monoclinic In₂CdBr₂Cl₂ (C2/m) | r²SCAN with spin–orbit coupling | VB spin splitting: 0.00 meV | linear spin-splitting coefficient for holes: 0.00 eV Å | CB spin splitting: 0.00 meV | CB spin-splitting coefficient α: 0.00 eV Å